| Crystal | System | Method | Remark | Result |
|---|---|---|---|---|
| a-Al2O3 (7.2 OH/nm²) | Mo(C6H6)2 adsorbed on a full inhibitor layer of aniline (bound by aniline + OH* → C6H6N* + H2O; 4.5 per nm²), less one molecule per cell,, surface cell area 1.11 nm² | transition-state theory on rev-vdW-DF2//r2SCAN+rVV10 | not checked against measurements; a structure isn't fully relaxed; one patch of a glass that a learned potential made; the slab has a lower form; with estimated vibrations | Arrhenius Ea for molecular desorption at 250 °C 0.46 eV; lg(k_des/s⁻¹), molecular desorption, T = 150 °C 10.9; lg(k_des/s⁻¹), molecular desorption, T = 250 °C 12.0; lg(k_des/s⁻¹), molecular desorption, T = 350 °C 12.7 |
| clean W(110) surface | pentakis(dimethylamido)tantalum adsorbed on a full inhibitor layer of butanethiol (bound by BuSH → C4H9* + S* + ½ H2; 2.7 per nm²), less one molecule per cell,, surface cell area 1.48 nm² | transition-state theory on r2SCAN+rVV10 | not checked against measurements; the inhibitors move aside, over an unknown barrier; with estimated vibrations | Arrhenius Ea for molecular desorption at 250 °C 1.12 eV; log10 of the pre-exponential for desorption of the adsorbed molecule without reaction, in s⁻¹, at 250 °C 19.6; lg(k_des/s⁻¹), molecular desorption, T = 150 °C 6.3; lg(k_des/s⁻¹), molecular desorption, T = 250 °C 8.9; lg(k_des/s⁻¹), molecular desorption, T = 350 °C 10.6 |